transition-state theory on optB88-vdW//r2SCAN+rVV10 run on amorphous SiO2 with 4.1 OH/nm², reaction WF6 → WF5* + F* at a full inhibitor layer of (dimethylamino)trimethylsilane (bound by SiMe3(NMe2) + H* → SiC3H9* + C2H7N; 2.8 per nm²), A = 1.45 nm², P = 10 Pa (remark: not checked against measurements; from a constrained structure, not a true saddle; includes a rearrangement of the surface; one patch of a glass that a learned potential made; the product can fall back, so it assumes a further step that takes 1 s; the slab has a lower form; with estimated vibrations) finished: log10 of the site-normalized net reaction rate in s⁻¹ at 250 °C, with competing channels neglected = -19.0, log10 of the site-normalized net reaction rate in s⁻¹ at 400 °C, with competing channels neglected = -17.9, log10 of the site-normalized net reaction rate in s⁻¹ at 550 °C, with competing channels neglected = -17.3